DFT-LDA run on B4-type GaN with 25% of its cation sites occupied by Sc, columnar dopant ordering along the c axis, σ = 0, Ga36Sc12N48 supercell, monodomain (remark: not checked against measurements) finished: e33 = 1.44 C/m2, e31 = -0.52 C/m2, e15 = -0.30 C/m2, substrate-clamped piezoelectric coefficient (e31,f) = -1.14 C/m2
DFT (PBEsol) run on wurtzite AlN with 41.7% Sc on the cation sublattice, film orientation (0001), +3% biaxial strain, single quasi-random Al28Sc20N48 supercell, mono-domain (remark: not checked against measurements; functionals disagree widely) finished: e33 = 6.19 C/m2